Simulation summary

Compound, System, Functional, Remark, Result
InGaZnO₄ in the amorphous state, "O atom (bonded to 1 In and 3 Ga; 3.16 Å from the defect) at an O vacancy holding two H (charge 0; as two H on metals; the missing O was bonded to 2 In, 1 Ga and 1 Zn; nearest metals In at 2.1 Å, Zn at 2.2 Å, Ga at 2.3 Å, In at 2.6 Å and Zn at 3.0 Å)", LAK on r2SCAN geometries, such values missed their lab check; a learned potential made the glass, ¹⁷O C_Q -2.73 MHz
amorphous In-Zn mixed oxide with a molar In-to-Zn ratio of 1:5, "O atom (bonded to 1 In and 3 Zn; 4.00 Å from the defect) at an O vacancy (charge +2; the missing O was bonded to 2 In and 2 Zn; nearest metals In at 1.8 Å, Zn at 2.2 Å, Zn at 2.5 Å, In at 2.9 Å and Zn at 3.2 Å)", HSE06 on r2SCAN geometries, such values missed their lab check; a learned potential made the glass, ¹⁷O C_Q 1.23 MHz
amorphous In-Zn mixed oxide with a molar In-to-Zn ratio of 5:1, "O atom (bonded to 4 In at 2.08 to 2.50 Å), pristine, quenched model 1", r2SCAN with semicore states, such values missed their lab check; a learned potential made the glass, ¹⁷O C_Q 2.87 MHz
amorphous In-Ga mixed oxide with a molar In-to-Ga ratio of 3:1, "O atom (bonded to 2 In and 1 Ga; 3.67 Å from the defect) at interstitial H (charge -1; as a hydroxyl; nearest metals Ga at 2.4 Å, Ga at 2.5 Å, In at 2.7 Å, Ga at 2.8 Å and In at 3.0 Å)", DFT-r2SCAN, "such values missed their lab check; a learned potential made the glass; it may ionize in a larger cell; metals trap two of the electrons, and in HSE06 such forms are almost never as stable as charge +1; includes a lasting rearrangement of the glass", ¹⁷O C_Q 4.39 MHz; η (EFG) 0.70
amorphous In-Ga-Zn oxide (In:Ga:Zn = 1:3:2), "O atom (bonded to 2 Ga and 2 Zn at 1.87 to 2.11 Å), defect-free, quenched sample 5", HSE06 on r2SCAN geometries, such values missed their lab check; a learned potential made the glass, ¹⁷O C_Q -2.82 MHz
a-InGaZnO (In:Ga:Zn = 2:1:1), "O atom (bonded to 2 In, 1 Ga and 1 Zn; 3.27 Å from the defect) at an O vacancy (charge 0; the missing O was bonded to 2 In, 1 Ga and 1 Zn; nearest metals Zn at 1.4 Å, In at 2.3 Å, In at 2.4 Å, Ga at 2.4 Å and Zn at 3.5 Å)", LAK on r2SCAN geometries, such values missed their lab check; a learned potential made the glass; it may ionize in a larger cell, ¹⁷O C_Q 4.04 MHz
a-InGaZnO (In:Ga:Zn = 2:1:2), "O atom (bonded to 2 In and 1 Ga; to 1 In, 1 Ga and 1 Zn without the defect; 2.48 Å from the defect) at interstitial H (charge -1; as H on metal; nearest metals Zn at 1.6 Å, In at 2.1 Å, Zn at 2.5 Å, Ga at 2.5 Å and Zn at 3.2 Å)", DFT-r2SCAN, such values missed their lab check; a learned potential made the glass; usually not the lowest form at this charge; includes a lasting rearrangement of the glass, ¹⁷O C_Q -4.08 MHz; η (EFG) 0.73
amorphous In-Ga mixed oxide with a molar In-to-Ga ratio of 1:1, "O atom (bonded to 3 In and 1 Ga at 1.84 to 2.36 Å), pristine, quenched model 2", LAK on r2SCAN geometries, such values missed their lab check; a learned potential made the glass, ¹⁷O C_Q 2.56 MHz
amorphous In-Ga-Zn oxide (In:Ga:Zn = 1:3:6), "O atom (bonded to 1 Ga and 3 Zn; 1.67 Å from the defect) at an O vacancy holding two H (charge +2; as one H on metal and a hydroxyl; the missing O was bonded to 1 Ga and 3 Zn; nearest metals Ga at 1.7 Å, Zn at 2.0 Å, Zn at 2.1 Å, Zn at 2.4 Å and Ga at 3.3 Å)", DFT-r2SCAN, such values missed their lab check; a learned potential made the glass; includes a lasting rearrangement of the glass, ¹⁷O C_Q -2.25 MHz; η (EFG) 0.35
amorphous In-Ga-Zn oxide (In:Ga:Zn = 4:2:3), "O atom (bonded to 2 In and 2 Zn; 3.57 Å from the defect) at interstitial H (charge -1; as H on metal; nearest metals In at 1.9 Å, Ga at 2.0 Å, Ga at 2.1 Å, Ga at 2.8 Å and Zn at 3.4 Å)", LAK on r2SCAN geometries, such values missed their lab check; a learned potential made the glass; usually not the lowest form at this charge, ¹⁷O C_Q 2.90 MHz
amorphous In-Zn oxide (In:Zn = 1:3), "O atom (bonded to 1 In and 3 Zn; 2.93 Å from the defect) at an O vacancy holding one H (charge -1; as H on metal; the missing O was bonded to 1 In and 3 Zn; nearest metals Zn at 1.5 Å, Zn at 1.8 Å, In at 2.0 Å, Zn at 2.5 Å and Zn at 3.1 Å)", HSE06 on r2SCAN geometries, "such values missed their lab check; a learned potential made the glass; it may ionize in a larger cell; metals trap two of the electrons, and in HSE06 such forms are almost never as stable as charge +1", ¹⁷O C_Q -1.23 MHz
amorphous In-Ga mixed oxide with a molar In-to-Ga ratio of 1:2, "O atom (bonded to 2 In and 1 Ga at 1.86 to 2.18 Å), pristine, quenched model 2", HSE06 on r2SCAN geometries, such values missed their lab check; a learned potential made the glass, ¹⁷O C_Q 5.58 MHz
amorphous Ga-Zn mixed oxide with a molar Ga-to-Zn ratio of 2:1, "O atom (bonded to 3 Ga; to 2 Ga without the defect; 2.57 Å from the defect) at interstitial H (charge -1; as a hydroxyl; nearest metals Ga at 2.4 Å, Ga at 2.4 Å, Ga at 2.5 Å, Ga at 2.5 Å and Ga at 2.6 Å)", DFT-r2SCAN, "such values missed their lab check; a learned potential made the glass; metals trap two of the electrons, and in HSE06 such forms are almost never as stable as charge +1; the sign means little, as η is near 1", ¹⁷O C_Q 3.36 MHz; η (EFG) 0.96
a-InGaZnO (In:Ga:Zn = 1:2:1), "O atom (bonded to 2 Ga and 1 Zn; 3.35 Å from the defect) at interstitial H (charge -1; as a hydroxyl; nearest metals Ga at 2.3 Å, Zn at 2.3 Å, In at 2.6 Å, Ga at 2.8 Å and Ga at 3.0 Å)", LAK on r2SCAN geometries, "such values missed their lab check; a learned potential made the glass; it may ionize in a larger cell; metals trap two of the electrons, and in HSE06 such forms are almost never as stable as charge +1", ¹⁷O C_Q 3.97 MHz
amorphous In-Zn mixed oxide with a molar In-to-Zn ratio of 1:2, "O atom (bonded to 1 In and 2 Zn at 1.94 to 2.03 Å), pristine, quenched model 1", LAK on r2SCAN geometries, such values missed their lab check; a learned potential made the glass, ¹⁷O C_Q 3.41 MHz
amorphous In-Zn mixed oxide with a molar In-to-Zn ratio of 1:1, "O atom (bonded to 1 In and 3 Zn at 1.95 to 2.15 Å), pristine, quenched model 3", HSE06 on r2SCAN geometries, such values missed their lab check; a learned potential made the glass, ¹⁷O C_Q 2.87 MHz